Calculated properties

Crystal	Space group	System	Functional	Remark	Result
F_i in a-Ga-Zn-O (Ga:Zn = 1:5)	-	Fermi level at the conduction band minimum, against ½F2	HISS	a learned potential made the glass; not checked against measurements	site-to-site standard deviation of the formation energy in charge state -1 0.24 eV
amorphous SiO2 with 4.1 OH per nm²	-	etch step (*O)SiF3 + PF5(g) → *OPF4 + SiF4(g) (PF5 breaking the last Si-O back bond; once the site has reacted with 2 HF), at the Si that starts bonded to F at 1.56, F at 1.57, F at 1.57 and O at 1.60 Å, whose 1.60 Å bond breaks, 1.45 nm² cell	transition-state theory on rev-vdW-DF2//r2SCAN+rVV10	r2SCAN+rVV10 missed its lab check on barriers; one patch of a glass that a learned potential made; one site of one small amorphous model; the surface is metastable, as it has a lower form	decadic logarithm of the barrier-crossing frequency per vacant site in s⁻¹ from the gas at 1 Torr and 25 °C -17.5; decadic logarithm of the barrier-crossing frequency per vacant site in s⁻¹ from the gas at 1 Torr and 250 °C -10.2; decadic logarithm of the barrier-crossing frequency per vacant site in s⁻¹ from the gas at 1 Torr and 600 °C -6.2; log10 of the rate constant in s⁻¹ for reaction from the adsorbed state at 25 °C -11.0; log10 of the rate constant in s⁻¹ for reaction from the adsorbed state at 250 °C -1.6; log10 of the rate constant in s⁻¹ for reaction from the adsorbed state at 600 °C 3.3
polar Pca2₁ phase of HfO2 with 18.8 cat.% Ga and compensating vacancies on 4.69% of O sites	-	stress-free, one quasi-random Hf26Ga6O61 cell, uniform polarization reversal through the tetragonal structure	HSE06 on r2SCAN+rVV10 geometries	not checked against measurements; the tetragonal structure is distorted; the reversed state isn't stable	activation energy to reach the tetragonal phase 10.8 meV per formula unit
Ag	Fm-3m	exchange of a solute Si atom with a neighboring Ag vacancy, 2.9 Å jump with fractional vector 0, 0.5, 0.5	LAK + a wind-force scattering model	the same calculation in r2SCAN missed its lab check	K (= Z*_w·ρ, j ∥ jump direction, negative along the electron flow) -683 μΩ·cm
Al3Sc	Pm-3m	free-standing (110) slab, 1.3 nm thick,, 9 atomic layers, both faces Al-terminated, 300 K, current along [1-10]	PBEsol on rescaled r2SCAN geometries	not checked against measurements	ballistic conductance per unit width at E − E_F = -0.2 eV 7.27 G₀/nm; ballistic conductance per unit width at E − E_F = -0.1 eV 8.09 G₀/nm; ballistic conductance per unit width at E − E_F = +0.1 eV 7.02 G₀/nm; ballistic conductance per unit width at E − E_F = +0.2 eV 7.02 G₀/nm
bare TiN(100) slab	-	reaction RuCp2 → C10H9Ru* + H* (by C-H scission, with the H going to the surface's N; RuCp2 = bis(cyclopentadienyl)ruthenium) at a full inhibitor layer of butylphosphonic acid (bound by BuPO3H2 → PC4H10O3* + ½ H2; 5.6 per nm²), less one molecule per cell,, 1.78 nm² cell, gas at 10 Pa	transition-state theory on r2SCAN+rVV10	not checked against measurements; a structure isn't fully relaxed; from a constrained structure, not a true saddle; the final products' energy is unknown; with estimated vibrations	log10 of the net rate per site in s⁻¹ at 150 °C, ignoring competing reactions -50.4; log10 of the net rate per site in s⁻¹ at 250 °C, ignoring competing reactions -40.7; log10 of the net rate per site in s⁻¹ at 350 °C, ignoring competing reactions -34.1
bare ruthenium(0001)	-	MoO2Cl2 adsorbed on a full inhibitor layer of bis(dimethylamino)dimethylsilane (bound by SiMe2(NMe2)2 → SiC6H17N2* + ½ H2; 1.9 per nm²), 1.57 nm² cell, gas at 10 Pa	transition-state theory on rev-vdW-DF2//r2SCAN+rVV10	not checked against measurements; it binds more strongly between the inhibitors; the adsorbed precursor is ionized, so this holds only at about one per cell; with estimated vibrations	base-10 logarithm of the equilibrium fractional coverage of the intact adsorbate at 400 °C, without reactions -7.1
monoclinic ZrO2	-	carbon in an interstitial position, charge -1, spin 1/2, about C1 symmetry, nucleus: Zr with 7 O at 2.13 to 2.33 Å and 1 C at 2.19 Å, 2.19 Å from the atom with the most spin	DD-PBE0 on HSE06 geometries	this charge is never the stable one; the isotropic part is numerically unsure by about 3 MHz; the isotropic part lacks core polarization	a_iso(⁹¹Zr) -9.09 MHz
the gas-phase ion-pair formation e⁻ + MoCl(CO)2 → MoCl(CO)⁻ + CO⁺ + e⁻	-	-	CCSD(T)//ωB97X-D3(BJ)	not checked against measurements; a ground state's spin is unsure	minimum energy thermochemically required for the reaction at 0 K 13.74 eV
ordinary near-interfacial Si–Si bond in a SiO2-on-Si0.75Ge0.25(001) stack (Si0.75Ge0.25 strained to a_∥ = a_Si)	-	1.6 Å into the Si0.75Ge0.25 from interface 1, at a site bonded to 1 O + 3 Si, Fermi level at the VBM of Si0.75Ge0.25	HISS	one site in one model; not checked against measurements	formation energy of the +2 charge state from the as-built neutral site 1.22 eV; formation energy of the +1 charge state from the as-built neutral site 1.02 eV; formation energy of the 0 charge state from the as-built neutral site 0.00 eV
low-density non-crystalline InGaZnO4 (mass density 4.75 g/cm³)	-	24 Zn atoms, defect-free, quenched sample 4	r²SCAN	not checked against measurements; a learned potential made the glass	rms deviation of per-atom initial-state Zn 1s shifts from their mean 0.39 eV; most negative deviation of the initial-state zinc 1s binding energy from its mean -0.61 eV; most positive initial-state Zn 1s chemical shift from the average binding energy of these zinc atoms 0.65 eV
Hf3Ge2	P4/mbm	r2SCAN structure	r2SCAN+SOC	-	Sharvin conductance per unit area through the (001) plane 0.502 ×10¹⁵ S/m²; Sharvin conductance per unit area through the (100) plane 0.419 ×10¹⁵ S/m²; Sharvin conductance per unit area through the (110) plane 0.396 ×10¹⁵ S/m²; Sharvin conductance per unit area through the (101) plane 0.501 ×10¹⁵ S/m²; Sharvin conductance per unit area through the (111) plane 0.488 ×10¹⁵ S/m²
reaction CuCl* → Cu* + Cl* on Al-terminated θ-CuAl2(001) precovered with 6.8 CH3 per nm²	-	1.46 nm² cell	r2SCAN+rVV10//rev-vdW-DF2	this method puts whole depositions too far uphill; the surface itself rearranges; the layer rearranges into a higher form than its reference, and a lower one may exist; an adsorbed state may be short-lived; an adsorbed atom has sunk below the surface	reaction energy for separately adsorbed reactants and products -0.60 eV
polar orthorhombic (Pca21) ZrO2 with Lu on 6.25% of the cation sites and compensating vacancies on 1.56% of the O sites	-	stress-free, one quasi-random Zr30Lu2O63 cell	r²SCAN	not checked against measurements	average high-frequency dielectric constant ε_∞ 4.95
an O vacancy near the interface of amorphous Al2O3 on amorphous InGa3Zn2O8	-	4.9 Å into the amorphous InGa3Zn2O8 from interface 1, total charge +1, reaction: H in the O vacancy → the vacancy + H on a nearby anion	r²SCAN	one path at one site in one model; only H's modes are counted; not checked against measurements	zero-point energy correction to the forward activation energy, with hydrogen -0.065 eV; forward-barrier shift from zero-point motion with deuterium -0.046 eV; change in reverse barrier height due to zero-point energy, H case -0.212 eV; zero-point correction to the reverse barrier with deuterium -0.150 eV; ZPE correction to the reaction energy (H) 0.147 eV; reaction ZPE change, products minus reactants, with D 0.104 eV
one molybdenum atom on an unsupported, defect-free monolayer of 1H-MoTe2	-	-	rev-vdW-DF2 on r2SCAN+rVV10 geometries	the same calculation in r2SCAN+rVV10 missed its lab check	maximum binding energy over all sites, relative to the free atom (positive = bound) 4.56 eV; ΔE_TS for atom permeation, referenced to the gas-phase atom -0.47 eV
[Pb(H2O)6]²⁺(aq)	-	distorted pentagonal pyramidal, singlet	ωB97M-V/SMD//B3LYP-D4 with no outer waters	-	E_HOMO -10.929 eV; energy of the lowest unoccupied molecular orbital (which may be diffuse) 0.470 eV; solvation energy from a continuum solvent model -942.1 kJ/mol; dipole moment (origin at the center of mass) 7.43 D
gaseous MoH(O)Cl2	-	-	ωB97M-V//ωB97X-D3(BJ)	-	lowest-energy spin multiplicity 2
MoO2Cl2(ads) → MoO2Cl(ads) + Cl(ads) on Mo(110) at a H precoverage of 10.7 nm⁻²	-	1.12 nm² cell	harmonic transition-state theory on optB88-vdW//rev-vdW-DF2	the same calculation in rev-vdW-DF2 missed its lab check on clean surfaces' barriers; may be too fast, as any rise to the separated fragments isn't counted	base-10 logarithm of the reaction probability per incident gas molecule at 300 °C, if not blocked by the layer 0.0
TaC	Fm-3m	randomly placed Ta vacancies, 2.9 per 100 lattice sites, or 6% of the Ta sites	PBEsol	-	root-mean-square displacement of atoms from their ideal lattice positions 0.05 Å; largest principal strain against the perfect crystal at equal volume (in any cell, uncertain by up to 2 points) 0.1 %
single Ca atom on free-standing graphene with a three-atom vacancy	-	-	rev-vdW-DF2 on r2SCAN+rVV10 geometries	not checked against measurements; leaving the opening costs more	energy barrier for passing through the monolayer from the landing site 2.06 eV
HfSiO4	I41/amd	vacancy of O next to interstitial H, in its lowest form at each charge	r²SCAN	not checked against measurements	defect relaxation volume in charge state -2 at E_F = E_VBM 1.9 Å3; defect relaxation volume in charge state -2 at E_F = E_CBM -6.0 Å3
Al/Ta co-doped tetragonal ZrO2 (P42/nmc) with 12.5% Al and 12.5% Ta on the cation sites	-	stress-free, one quasi-random Zr24Al4Ta4O64 cell	HSE06 on r2SCAN+rVV10 geometries	not checked against measurements; the tetragonal cell is distorted, and is tetragonal only on average	highest occupied level relative to that of the polar Pca2_1 phase, aligned at the anions -0.16 eV; lowest unoccupied level relative to that of the polar Pca21 phase, aligned at the anions 0.00 eV
NiSi	Pnma	unsupported Ø 1 nm nanowire with [010] axial orientation, made, 22 atoms per repeat, as Ni11Si11	RPBE on rescaled r2SCAN geometries	not checked against measurements	energy per atom relative to the bulk crystal at 0 K 0.543 eV/atom; surface excess energy based on nominal area at 0 K 1.77 J m⁻²